{"compound": "KMnFeAs2", "space_group": "Cccm", "method": "r²SCAN", "net magnetic moment [μB/atom]": 0.00}
{"compound": "santite (KB5O6(OH)4·2H2O)", "method": "r2SCAN+rVV10", "net magnetic moment [μB/atom]": 0.00}
{"compound": "Ca2TiGeO6", "space_group": "No. 12", "method": "HSE", "net magnetic moment [μB/atom]": 0.00}
{"compound": "Na2BaHfSi2O8", "space_group": "P-3", "method": "HSE", "net magnetic moment [μB/atom]": 0.00}
{"compound": "Nb2FeP3", "space_group": "No. 167", "method": "GGA-PBE", "net magnetic moment [μB/atom]": 0.00}
{"compound": "Ba3SiO3", "space_group": "No. 121", "method": "r²SCAN", "net magnetic moment [μB/atom]": 0.00}
{"compound": "TlVF3", "space_group": "No. 186", "method": "r2SCAN+U", "net magnetic moment [μB/atom]": 0.00}
{"compound": "Li5Al3Mo2O10", "space_group": "No. 36", "method": "r2SCAN+U", "net magnetic moment [μB/atom]": 0.00}